Calculated properties

## reaction Ru(cymene)(tmm)* → Ru(cyclo[C(C(CH3)2)CHCHC(CH3)CHCH])(tmm)* + H* on Ru(0001), cymene: p-cymene, tmm: trimethylenemethane
RPBE//rev-vdW-DF2 results
remark: this method puts whole depositions too far uphill
energy of reaction with all species adsorbed separately: -2.24 eV

## reaction MoCp(CO)* → Mo(Cp)* + CO* on Mo(110)
r2SCAN+rVV10//rev-vdW-DF2 results
remark: this method puts whole depositions too far uphill; close to its periodic image, so may depend on the cell's size
energy of reaction with all species adsorbed separately: 0.62 eV

## clean W(110), reaction SiMe(NMe2)3 → SiMe(NMe2)2* + NMe2* (SiMe(NMe2)3 = tris(dimethylamino)(methyl)silane), lateral cell area: 1.13 nm²
RPBE//r2SCAN+rVV10 results
remark: not checked against measurements
reaction energy with the products still adsorbed and the surface annealed, referenced to the separated reactants: -0.72 eV

## clean Cu(111), reaction SiH(NMe2)3 → Si(NMe2)3* + H* (SiH(NMe2)3 = tris(dimethylamino)silane), lateral cell area: 0.88 nm²
optB88-vdW//r2SCAN+rVV10 results
remark: not checked against measurements
reaction energy with the products still adsorbed and the surface annealed, referenced to the separated reactants: -1.04 eV

## surface reaction BBB_ads → B2_ads + B_ads on single-crystal Rh(211)
rev-vdW-DF2 results
remark: not checked against measurements; the surface itself rearranges
energy of reaction with all species adsorbed separately: -0.30 eV

## 4H-SiC(0001), with one H on each top Si atom, reaction Si-H* + MoOCl4 → Si-Cl* + MoHOCl3, 0.98 nm² cell
HSE06-D3(BJ)//r2SCAN+rVV10 results
remark: not checked against measurements; on the hexagonally stacked one of this polytype's two terraces
final-state energy with products adsorbed, relative to reactants at infinite separation: -1.11 eV
reaction energy from the separated reactants to the separated products: -0.57 eV
energy of desorption of the volatile product: 0.54 eV

## hydroxylated (-111) surface of monoclinic ZrO2, with 4.5 bridging OH groups per nm², reaction O-[C3H9Si]* + Zr(NMe2)4 → O-Zr(NMe2)3* + [C3H9Si]NMe2 (Zr(NMe2)4 = tetrakis(dimethylamido)zirconium) at a full inhibitor layer of (dimethylamino)trimethylsilane (bound by SiMe3(NMe2) + H* → SiC3H9* + C2H7N; 3.0 per nm²), lateral cell area: 1.33 nm²
r2SCAN+rVV10 results
remark: not checked against measurements
final-state energy with products adsorbed, relative to reactants at infinite separation: 1.93 eV
reaction energy from the separated reactants to the separated products: -0.05 eV

## amorphous SiO2 surface with an OH density of 4.1 nm⁻², reaction [CO2]H* + RuO4 → [CO2]ORuO2(OH)* at a full inhibitor layer of HCOOH (bound by HCOOH + OH* → CHO2* + H2O; 4.1 per nm²), lateral cell area: 1.45 nm²
ωB97M-V//r2SCAN+rVV10 results
remark: not checked against measurements; one patch of a glass that a learned potential made; the slab has a lower form
final-state energy with products adsorbed, relative to reactants at infinite separation: -3.65 eV